Calculated properties

## RaAg2GeO4 (I222)
TASK results
computed difference between the minimum direct gap and the fundamental gap with the TASK functional: 1.01 eV

## Rb2Sn2O3 (rubidium tin oxide) (R-3m)
TASK results
computed difference between the minimum direct gap and the fundamental gap with the TASK functional: 0.00 eV